DFT results

C12H10I2CdN2O4 (P-1) by HSE06+D3 => cell volume per atom 12.9 Å³ per atom
In2GaBAs4 (I-42m) by HSE06 => calculated Eg (direct) 0.710 eV
NbCo3 (I4/mmm) by PBEsol => total magnetic moment per atom 0.47 Bohr magnetons per atom [observed: NbCo3 (C15, Fd-3m): saturation moment per atom = 0.128 μB]
C8H7BrS2 (P-1) by rVV10 => bulk modulus B 13 GPa
AuZn5 (P4/mmm) by HSE06 => electronic density of states near the Fermi level (within about 0.2 eV) 0.264 states/eV per atom
Mg4Hf4Cu3AgAu4 (P-43m) by WC+SOC => electronic density of states near the Fermi level (within about 0.4 eV) 0.465 states/eV per atom
LiAuH2S2 (Pm), at 3 GPa by PBEsol => cell volume per atom 14.2 Å³ per atom
Ba3Ca2Nb4O15 (P3m1) by r2SCAN => effective mass of electrons 0.95 m_e
TaSe5 (Cmcm), under an applied pressure of 1.5 GPa by r2SCAN-L => calculated E_gap 0.00 eV
SnBi4S7 (Cm) by r2SCANh => calculated Eg (direct) 0.932 eV
Mg4PdHg2 (R-3m) by HSE06 => electronic density of states near the Fermi level (within about 0.2 eV) 0.277 states/eV per atom
W3Se4 (P6_3/m) by r2SCAN => G_Hill 37.06 GPa, Young's modulus (Voigt–Reuss–Hill average) 94.27 GPa, elastic stiffness coefficient c11 89.78 GPa, elastic stiffness coefficient c12 49.59 GPa, elastic stiffness coefficient c13 47.73 GPa, elastic stiffness coefficient c33 172.7 GPa
silver tantalate (C2/m) by TM => median of the optical transition energies 6.699 eV
Ag2NiAu (P4/mmm) by TPSS (remark: doubtful: the average over energy may be far from the value at the Fermi level itself, and can even change the other way) => electronic density of states near the Fermi level (within about 0.2 eV) 0.647 states/eV per atom
RuN3O3Br (P6_3mc) by PET-MAD-S 1.6+D3(BJ) (machine-learned potential) (remark: without LO-TO splitting) => highest Γ-point phonon frequency 1891 cm-1
RuFeP4 (P2/m), +1% (001) biaxial strain by r2SCAN+rVV10 => cell volume per atom 13.8 Å³ per atom
CrB-type vanadium monoboride by SCAN+rVV10 => electronic density of states near the Fermi level (within about 0.2 eV) 0.283 states/eV per atom, Fermi velocity averaged over the Fermi surface 4.183 10⁵ m/s
Hg2GeSe4 (I-42m) by PBEsol+D3(BJ) => effective mass of electrons 0.09 m_e
La2PbI2 (R-3m), (001) in-plane biaxial strain of +1%, no out-of-plane cell relaxation by HSE06+D3 => calculated E_gap 0.71 eV
Rb2HgF6 (Fm-3m), uniaxially strained by +1.6% along [001], zero transverse strain by PET-OMat-S (machine-learned potential) => energy difference ΔE with respect to the unstrained lattice 0.332 meV/atom, axial stress under uniaxial loading (tensile positive) 0.330 GPa
H2TeNF5 (P2_1) by HSE06+D3(BJ) => calculated E_gap 4.16 eV
In7N3Sb2As2 (P1), under an applied pressure of 0.5 GPa by PBEsol => calculated E_gap 0.00 eV
Cr4TlGa (P4/nmm) by PET-OMat-S (machine-learned potential) (remark: doubtful: it relaxed to a cell whose proportions differ from the given one's by over 8%) => formation energy 0.28 eV/atom
TlPtBiO6 (P312) by LDA => electronic density of states near the Fermi level (within about 0.2 eV) 0.188 states/eV per atom
HgN2 (C2/m) by PBEsol => calculated Eg (direct) 1.127 eV
CdZr3C2 (P63/mmc) by PBEsol => electronic density of states near the Fermi level (within about 0.4 eV) 0.493 states/eV per atom
FeRh2Al4 (I4/mmm) by MACE-MPA-0 (machine-learned potential) => G_Hill 88.04 GPa, Young's modulus (Voigt–Reuss–Hill average) 222.0 GPa, elastic stiffness coefficient c11 250.5 GPa, elastic stiffness coefficient c12 118.1 GPa, elastic stiffness coefficient c13 96.39 GPa, elastic stiffness coefficient c33 270.4 GPa
TiCr5Al2 (P-4m2) by OFR2 => electronic density of states near the Fermi level (within about 0.2 eV) 0.740 states/eV per atom
V2MoS8 (Cmm2), under an applied pressure of 1.5 GPa by r2SCAN+D3(BJ) => longest S bond length in the first coordination shell 2.377 angstrom, volumetric strain -5.687 %
NaBaVF6 (P312), -0.5% (0001) biaxial strain by r2SCAN => maximum local spin moment 1.857 μB, energy difference ΔE with respect to the unstrained lattice 0.281 meV/atom, average in-plane stress (σxx + σyy)/2 (tensile > 0) -0.348 GPa
hcp cobalt metal, -2.4% uniaxial strain parallel to [1-100] by PBEsol => length of lattice vector a 2.415 angstrom, c-axis lattice parameter 3.975 angstrom, ρ 9.579 g/cm^3, mean nearest-neighbor separation 2.415 angstrom, minimum distance from Co to its nearest neighbors 2.415 angstrom, longest Co bond length in the first coordination shell 2.481 angstrom [observed: unstrained Co (hexagonal, P63/mmc): a = 2.51 Å, density = 8.9 g/cm³ (298 K)]
C2H4Sb4 (Cc), under an applied pressure of 1.5 GPa by HSE06+D3(BJ) => calculated E_gap 0.27 eV